Compound	Case	Theory	Remark	Relative energy of the upright or heaped isomer with respect to the flat-lying isomer [eV]
cluster of 4 Mg atoms on the clean rutile TiO2(110) surface	unreacted adsorbed state	r2SCAN+rVV10	this method missed its lab check; depends on the slab's thickness	0.79